Computed values

reaction Ir(EtCp)(cod)* + H* → Ir(cod)* + EtCpH* on Ir(100), EtCpH: 1-ethylcyclopentadiene, cod: 1,5-cyclooctadiene; RPBE//rev-vdW-DF2 (remark: the path may rise further; only an estimate, as no saddle converged); activation barrier with respect to the separately adsorbed reactants 0.45 eV
antipolar orthorhombic (Pbca) HfO2 with Gd on 6.25% of the cation sites and compensating vacancies on 1.56% of the O sites, clamped to the polar phase's (111) plane at -3% biaxial strain, in its own lowest orientation, one quasi-random Hf30Gd2O63 cell; r²SCAN+rVV10; V/N_cation 32.27 Å^3; average in-plane stress (positive = tensile, negative = compressive) -13.0 GPa
Ru interstitial in a-SnO2, in charge state +4, mean value across supercells; PBEsol on r²SCAN geometries (remark: not checked against measurements; a learned potential made the glass; charge or spin leaves the guest in some cells; an electronic state is unsure; a saddle is unconfirmed; a lower path may be missing); migration barrier over 10 Å from the lowest-energy site 7.77 eV
wurtzite ZnO, substitutional K impurity at the Zn site, defects of charge -1 at 1 × 10²⁰ cm⁻³, no scattering by free electrons or holes; r²SCAN + T-matrix and Boltzmann transport (remark: this method missed its lab check on dopants that give free carriers; the defect's scattering is probably a little low); κ_lat perpendicular to c at 300 K 29.1 W/m-K; lattice thermal conductivity along the c axis at 300 K 32.7 W/m-K
MgZnO2 (Pmc21) with 6.25% of the Zn sites occupied by Sb (1.3×10²¹ cm⁻³), ordered alloy host, neutral dopants in a periodic supercell, lattice fixed at undoped r2SCAN values, Cs site, without spin-orbit coupling; LAK on r²SCAN geometries (remark: not checked against measurements; another form is close in energy, and other methods may prefer it); shift of the valence band maximum on doping, referenced to the host atomic cores -0.020 eV; spectral weight PKm(k) of the valence band edge state 82 %; Sb-projected weight of the valence-band edge 0.0 %; conduction-band shift ΔEc relative to the undoped crystal, aligned at the host cores 0.347 eV; spectral weight PKm(k) of the conduction band edge state 77 %; proportion of the CBM wavefunction residing on Sb 8.9 %
bare TiSi2 (001) substrate (C54 phase), F atom (bonded to Ti of the surface; one of 3 alike) of reacted SF4 (split into S (on Si and Ti), 3 × F (on Ti) and F (on Si and Ti)), at a coverage of 0.64/nm²; RPBE ΔSCF on r²SCAN+rVV10 geometries (remark: not checked against measurements; the thin slab distorts; the surface is metastable, as it has a lower form; other products may be lower); ΔEB(F 1s) + Φ(adsorbate-free surface), relative to the average over 4 F bonded to S in gaseous SF4 -6.37 eV
4H-SiC, F substitutional on C paired with antisite C on the Si sublattice (F_{C}–C_{Si}), 4H polytype, charge +2, Cs symmetry, atom: the defect's F, with 2 Si as neighbours; r2SCAN; bond angle θ(Si-F-Si) 125 deg
the reaction 2 Ni(tmeda)Cl2(g) + 13/3 Al(CH3)3(g) → Ni2Al3(s) + 4/3 AlCl3(g) + 2 tmeda(g) + 13/4 C2H4(g) + 13/2 CH4(g), tmeda: tetramethylethylenediamine; CCSD(T) with measured sublimation enthalpies and rev-vdW-DF2's formation energy of the solid; reaction enthalpy at 298 K -5.10 eV
monoclinic HfO2 in P21/c, Ba on Hf's site next to F on O's site, charge 0, spin 1/2, on the O site with 3 Hf at a mean 2.08 Å, about C1 symmetry, nucleus: Hf with 8 O at 2.04 to 2.88 Å, 2.16 Å from the atom with the most spin; HSE06 (remark: this charge is never the stable one; the isotropic part lacks core polarization); isotropic component of the ¹⁷⁷Hf hyperfine tensor -9.85 MHz; axial part (A∥ − A_iso)/2 of the ¹⁷⁷Hf hyperfine tensor -0.52 MHz
B1 MgO, O vacancy paired with a B substitutional on Mg (V_{O}–B_{Mg}), charge 0, spin 1/2, about Cs symmetry, nucleus: Mg with 5 O at 2.05 to 2.13 Å and 1 B at 2.48 Å, 2.48 Å from the atom with the most spin, mean of 2 alike; HSE06 (remark: the isotropic part lacks core polarization); magnesium-25 hyperfine interaction along the principal axis of weakest coupling -8.37 MHz; ²⁵Mg HFC principal component Aii (middle in magnitude) -8.43 MHz; largest-magnitude principal value of the ²⁵Mg hyperfine tensor -11.1 MHz
amorphous phase of In-Ga-Zn-O with 3:2:1 cation stoichiometry, In atom (bonded to 5 O at 2.03 to 2.26 Å), quenched sample no. 4, free of defects; r²SCAN with semicore states (remark: such values missed their lab check, which had only other elements; a learned potential made the glass); ¹¹⁵In C_Q 235 MHz
monoclinic As2Se3 in P21/c, Au on As's site, on the 4e site with 3 Se neighbours at a mean 2.43 Å; r²SCAN+rVV10 with HSE06 band edges (remark: spin-orbit coupling matters here, and is left out; less sure for a partly filled d or f shell; a lower state may be missing); acceptor ionization energy (-1/0) 0.84 eV; charge-state transition level (-1/0) under the CBM 1.16 eV
amorphous phase of In-Ga-Zn-O with 1:2:1 cation stoichiometry, O atom (bonded to 2 Ga and 2 Zn; 3.49 Å from the defect) at an O vacancy holding one H (charge +1; as H on metal; the missing O was bonded to 2 Ga and 1 Zn; nearest metals Ga at 1.6 Å, Zn at 2.6 Å, Ga at 2.7 Å, Ga at 2.9 Å and Ga at 3.1 Å); r2SCAN (remark: not checked against measurements; a learned potential made the glass; without the cell's charged background, about 0.2 eV higher per unit of positive charge; with the core hole its sign may differ); O 1s BE shift (initial state only) vs. mean O BE of the defect-free film 1.00 eV; initial-state O 1s core-level binding energy shift relative to the same atom in the defect-free structure 0.20 eV
SiO2(101) (α-cristobalite, 4.9 single silanols/nm²), band of the C-C stretch of CH bonded to two C and Ru (mixed with the bend of CH bonded to two C and Ru; the lower in wavenumber of 2 such; 2 modes per cell) at the reacting site before the step O-Ru(EtCp)* + N2H4 → O-Ru(NHNH2)* + EtCpH (earlier: Ru(EtCp)(dmpd) binds at O-H and loses dmpd as Hdmpd; dmpd = 2,4-dimethylpentadienyl), 1.6 nm² per periodic cell; PBEsol (remark: another conformer than in r2SCAN+rVV10); average bond length for the stretching mode 1.439 angstrom
bare Mo(110) surface, one impact of a neutral 50 eV Ar atom, impact along the surface normal, target point offset 0.1 Å from the highest Mo, lateral distances 0.10 Å to top Mo and 1.47 Å to subsurface Mo (2.1 Å deep), substrate temperature 0 K; r²SCAN molecular dynamics (remark: one trajectory, not a mean); kinetic energy of the remaining atoms at the end of the simulation (579 fs) 6.54 eV; increase in potential energy at the end of the 579 fs run 10.97 eV; E_diss (damping into the surrounding solid, end of the 579 fs run) 21.32 eV
O₂Si-back-bonded Si dangling bond near the SiO2/Si(001) interface of model 2, 0.9 Å into the amorphous SiO2 from interface 1, total charge 0, reaction: Si-H + NH3 → Si-NH2 + H2; r²SCAN+rVV10 (remark: one path at one site in one model; not checked against measurements); activation energy of the forward reaction 1.20 eV; energy of the transition state relative to the final state 0.76 eV; reaction energy 0.44 eV
polar orthorhombic (Pca21) HfO2 with Gd on 12.5% of the cation sites and F on 6.25% of the anion sites, stress-free, one quasi-random Hf28Gd4O60F4 cell; r²SCAN+rVV10; V/N_cation 34.17 Å^3; avg. polar displacement of anions vs. ideal fluorite lattice sites 0.280 angstrom
amorphous oxide of In and Ga in the atomic ratio 3:1, In atom (neighbours O at 2.07, 2.19, 2.21, 2.24 and 2.31 Å; H at 1.80 Å; nearest metal Ga at 3.07 Å; 1.8 Å from the defect) at interstitial H (charge -1; as H on metal; nearest metals In at 1.8 Å, In at 1.9 Å, In at 2.9 Å, In at 3.2 Å and In at 3.3 Å); HSE06 on r²SCAN geometries (remark: such values missed their lab check, which had only other elements; a learned potential made the glass; usually not the lowest form at this charge); ¹¹⁵In C_Q 177 MHz; asymmetry parameter η of the electric field gradient tensor 0.44
diamond cubic Si in Fd-3m, Bi on Si's site next to Pt on Si's site, charge +1, atom: Bi with 3 Si at 2.57 to 2.65 Å and 1 Pt at 2.62 Å, part of the defect; HSE06 ΔSCF on r²SCAN geometries (remark: such values missed their lab check, which had only other elements; the ground state's spin is unsure; one k-point can split like atoms by about 0.3 eV; the frozen core may make Bi's shifts too large); Bi 4f binding energy minus that of bismuth substituting for silicon in charge state +1 -0.43 eV
amorphous Al2O3 on amorphous SiO2, Al atom (bonded to 4 O at 1.73 to 1.85 Å; 2.3 Å from the defect's centre; 3.6 Å into the amorphous Al2O3 from the interface) at an O vacancy (charge 0; 5.2 Å into the amorphous Al2O3 from the interface) in a stack; PBEsol ΔSCF on HSE06 geometries (remark: atoms' shifts narrowly missed their lab check; one small model of the interface; the frozen core made Al's shifts 12% off in test molecules); Al 2p XPS peak shift toward higher binding energy from the average position inside the amorphous Al2O3 before the defect is introduced -0.04 eV; ΔE_init(Al 2p) relative to the mean binding energy inside defect-free a-Al2O3 0.42 eV; final-state contribution to the Al 2p core-level shift relative to the mean line inside defect-free amorphous Al2O3 -0.46 eV
β-Si3N4(0001) substrate with reactive-site densities of 6.0 NH2/nm² and 6.0 NH/nm², reaction N-H* + SiCl4 → N-SiCl3* + HCl (first ligand exchange), in-plane supercell area 1.50 nm²; transition-state theory on r²SCAN+rVV10 (remark: this method missed its lab check on barriers; a lower path may exist); log10 of the rate in s⁻¹ per unoccupied site for gas-phase reactant at 1 Torr crossing the barrier at 100 °C 1.7; log10 of the rate in s⁻¹ per unoccupied site for gas-phase reactant at 1 Torr crossing the barrier at 200 °C 1.6; log10 of the rate in s⁻¹ per unoccupied site for gas-phase reactant at 1 Torr crossing the barrier at 300 °C 1.5; log10 of the rate in s⁻¹ per unoccupied site for gas-phase reactant at 1 Torr crossing the barrier at 400 °C 1.4
gaseous La(OMe)3, name: trimethoxolanthanum; G0W0@ωB97X-D3(BJ)//ωB97X-D3(BJ) (remark: not checked against measurements); binding energy of occupied level 1, counted from the highest, with levels of like energy grouped 9.4 eV; binding energy of occupied level 2, counted from the highest, with levels of like energy grouped 9.6 eV; binding energy of occupied level 3, counted from the highest, with levels of like energy grouped 9.8 eV; binding energy of occupied level 4, counted from the highest, with levels of like energy grouped 13.5 eV; binding energy of occupied level 5, counted from the highest, with levels of like energy grouped 14.2 eV; binding energy of occupied level 6, counted from the highest, with levels of like energy grouped 14.6 eV
added tungsten atom in borosilicate glass with B:Si = 4:15, in charge state 0, mean value across supercells; r²SCAN+rVV10 on r²SCAN geometries (remark: not checked against measurements; the glass is a bond-switching model; a saddle is unconfirmed); migration barrier over 10 Å from the lowest-energy site 3.70 eV
clean (110) facet of GaAs, etch step CH2F2(g) → CH2F (on 1 As) + F (on 1 Ga) (CH2F2 breaking its C-F bond), A_cell = 1.35 nm²; RPBE//r²SCAN+rVV10 (remark: not checked against measurements); E_act (adsorbed reactants → TS) 1.11 eV; ETS (relative to separated reactants) 1.22 eV; backward activation energy Ea,b 1.58 eV; Ea,overall (largest value of later-state energy minus earlier-state energy) 1.22 eV